Computed values

crystal, space group, system, method, remark, ρ0↑ (↑ = spin parallel to the starting moments) [uOhm cm], spin-down residual resistivity (spin antiparallel to the initial moments) [uOhm cm]
cubic cobalt silicide CoSi, #198, "carbon atoms inserted at random interstitial positions, concentration of 3.1 per 100 lattice sites, magnetic moments initialized parallel, no lattice vibrations, isotropic average", PBEsol + Kubo-Greenwood, "not checked against measurements; unreliable and perhaps mostly an artifact, as the method gives even the perfect crystal a sizable resistivity; the host has few or slow carriers, so it may be off severalfold; the interstitials may not be on their most stable site; another site could change it twofold or more", 800, 800
Ni3Al, Pm-3m, "randomly placed interstitial O atoms, 12.0 per 100 lattice sites, begun with parallel moments, atoms at rest, averaged over directions", LDA + Kubo-Greenwood on PBEsol geometries, "not checked against measurements; any ferromagnetism of this host is weak, and may not be real", 290, 270
orthorhombic Ni₅Al₃ intermetallic, #65, "random substitution of aluminum by nickel, defect site fraction 6.2/100 overall, 17% on Al sites, FM initial guess, static ions, mean over x, y and z", PBEsol + Kubo-Greenwood, -, 140, 140
orthorhombic titanium silicide TiSi, #62, "random substitution of silicon by titanium, defect site fraction 12.0/100 overall, 24% on Si sites, FM initial guess, static ions, mean over x, y and z", r2SCAN + Kubo-Greenwood on PBEsol geometries, "may be somewhat high, as the method gives the perfect crystal a resistivity too; the host has few or slow carriers, so it may be off severalfold; some moments ended antiparallel, which may not be the lowest order; the lattice partly rebuilt itself on relaxing; a cell changed shape, which a film might not allow; this functional tends to overestimate metals' moments; relaxed without spin", 380, 390
NiSi, Pnma, "randomly placed V atoms on Ni sites, 3.1 per 100 lattice sites, or 6% of the Ni sites, begun with parallel moments, atoms at rest, averaged over directions", LDA + Kubo-Greenwood on PBEsol geometries, -, 190, 190